Calculated properties

| Crystal | Symmetry | Case | Functional | Result |
|---|---|---|---|---|
| In3AlN3P | Cm | (010) surface plane, d_slab = 10.7 Å | HLE16 | electron affinity 4.62 eV |
| Zr2WTi2C5 | R3m | substitutional Al on the Zr site (Al_Zr) (site 1 of 2), 1 out of 8 | HISS | density of states within about 0.4 eV of the Fermi level 0.141 states/eV per atom |